HSEsol gives cesium hexafluoroplatinate(IV) (Cs₂PtF₆) [P-3m1, trigonal] a calculated band gap of 4.90 eV.
hybrid DFT (HSE06) gives a (110) slab of NbAu₄Ag [P4/mmm, tetragonal] (8.1 Å film) a calculated band gap of 0.00 eV.